Simulation summary

H-Si(111) surface with each top Si atom singly terminated, etch step (*Si)SiF3 + HF(g) + H2O(g) → *SiH + H2O(g) + SiF4(g) (HF breaking the last Si-Si back bond, with H2O as the proton's relay), 1.15 nm² supercell | HSE06-D3(BJ)//r²SCAN+rVV10 with a CCSD(T) cluster correction (remark: r2SCAN+rVV10 missed its lab check on barriers; a lower path may exist) | activation energy E_a with respect to the adsorbed reactant state: 1.79 eV | transition state energy E_TS referenced to the free reactants: 1.13 eV | E(TS) − E(adsorbed products): 2.67 eV
a-SiO2 (4.1 OH/nm²), reaction MoOF4 → MoOF3* + F* (opening one of the surface's Si-O bonds), 1.45 nm² surface unit cell | HSE06-D3(BJ)//r²SCAN+rVV10 (remark: r2SCAN+rVV10 missed its lab check on barriers; one patch of a glass that a learned potential made; the slab has a lower form) | reaction barrier from the adsorbed state: 0.83 eV | ΔE_TS (vs. separated reactants): -0.16 eV